{"formula": "bare Ru(0001)", "case": "reaction RuCpEt(CO)2 → C9H9O2Ru* + H* (by C-H scission; RuCpEt(CO)2 = dicarbonyl(cyclopentadienyl)(ethyl)ruthenium) at a full inhibitor layer of butanethiol (bound by BuSH → C4H9S* + ½ H2; 5.7 per nm²), 1.57 nm² cell", "xc": "rev-vdW-DF2//r²SCAN+rVV10", "remark": "not checked against measurements; from a constrained structure, not a true saddle; the inhibitors move aside, over an unknown barrier", "transition-state energy (relative to the separated reactants) [eV]": 5.23, "activation barrier (from the adsorbed state) [eV]": 5.52, "shift of the transition-state energy by the inhibitor (inhibited less uninhibited surface, each at its best site) [eV]": 7.75}